compound, space group, case, method, remark, result
B₄BaS₇, "Pmn2₁, No. 31", 300 K, r2SCAN, -, phonon frequency at which cumulative κ_lat reaches 50% of the total 47 cm⁻¹; phonon frequency at which cumulative κ_lat reaches 90% of the total 295 cm⁻¹
P₂Se₆Sr₂, "P2₁/c, No. 14", -, r2SCAN and r2SCAN+rVV10, -, highest polar LO phonon frequency 479 cm⁻¹
KPt2S3, R-3m, -, r2SCAN+SOC, "The undoped crystal's own electrons and holes change the coefficient by 10 μV/K or more up to 10¹⁸ per cm³ at 900 K, and the second set's often at heavier doping and lower temperature too. Those values hang on the gap, and on giving electrons and holes the same relaxation time. r2SCAN usually makes a gap too narrow. HSE06 gives these bands a gap of 2.03 eV", Seebeck coefficient Sa of the undoped material at 900 K -629 μV/K; intrinsic Scc(900 K) -458 μV/K
CuF₄Ni, "P2₁/c, No. 14", -, r2SCAN+U, -, "root-mean-square displacement of fluorine atoms along a at 298 K 0.101 angstrom; rms displacement of F along the b axis at 298 K 0.109 angstrom; root mean square atomic displacement (F, ∥ c, 298 K) 0.106 angstrom"
AgCu₂F₈Ge, "P-1, No. 2", -, r2SCAN, without LO-TO splitting, highest-frequency Γ mode without LO–TO splitting 620 cm⁻¹
PSnSr, "P4/nmm, No. 129", -, HSE06+SOC, -, intrinsic σ/τ at 300 K 380 ×10¹⁸ per Ω m s; intrinsic σ/τ at 600 K 380 ×10¹⁸ per Ω m s; intrinsic σ/τ at 900 K 380 ×10¹⁸ per Ω m s
F₄FeK, "Cmcm, No. 63", -, r2SCAN+U and HSE06, -, optical dielectric constant 2.19; phonon contribution to the static permittivity 4.45; optical index n 1.48; birefringence 0.019; sub-gap reflectivity R 0.037; optical polarizability 6.20 Å³ per formula unit
Ag₂AlMnSe₄, "I-4, No. 82", -, r2SCAN+rVV10, -, averaged Ag self-IFC 58 N/m; averaged Mn self-IFC 120 N/m; averaged Al self-IFC 155 N/m; averaged Se self-IFC 120 N/m
BiMgPSr₂, "Cmc2₁, No. 36", conduction electrons, r2SCAN+SOC, "The undoped crystal's own electrons and holes change the coefficient by 10 μV/K or more up to 10¹⁸ per cm³ at 900 K, and the second set's often at heavier doping and lower temperature too. Those values hang on the gap, and on giving electrons and holes the same relaxation time. r2SCAN usually makes a gap too narrow. HSE06 gives these bands a gap of 0.95 eV", Seebeck coefficient at 900 K and a carrier concentration of 1e+18 cm⁻³ -481 μV/K; Seebeck coefficient at 900 K and a carrier concentration of 1e+19 cm⁻³ -353 μV/K; Seebeck coefficient at 900 K and a carrier concentration of 1e+20 cm⁻³ -176 μV/K; Seebeck coefficient at 900 K and a carrier concentration of 1e+21 cm⁻³ -72 μV/K
MoS₄Se₄W₃, "P-6m2, No. 187", -, r2SCAN+rVV10, -, distance between the nearest tungsten and sulfur atoms 2.42 angstrom; distance between the nearest molybdenum and selenium atoms 2.51 angstrom; distance between the nearest tungsten and selenium atoms 2.52 angstrom
InMg₃, "P6₃/mmc, No. 194", -, r2SCAN, -, average vibrational frequency of the magnesium atoms 180 cm⁻¹; average vibrational frequency of the indium atoms 83 cm⁻¹
BaCu₂O₄, "I4₁/a, No. 88", -, r2SCAN+SOC, "The undoped crystal's own electrons and holes change the coefficient by 10 μV/K or more up to 10¹⁸ per cm³ at 600 K and up to 10²⁰ at 900 K, and the second set's often at heavier doping and lower temperature too. Those values hang on the gap, and on giving electrons and holes the same relaxation time. r2SCAN usually makes a gap too narrow. HSE06 gives these bands a gap of 2.22 eV; The holes are so heavy that they may hop rather than move in bands, which the calculation assumes", Seebeck coefficient Sa of the undoped material at 600 K 171 μV/K; Seebeck coefficient Sa of the undoped material at 900 K 69 μV/K; intrinsic Scc(600 K) 300 μV/K; intrinsic Scc(900 K) 165 μV/K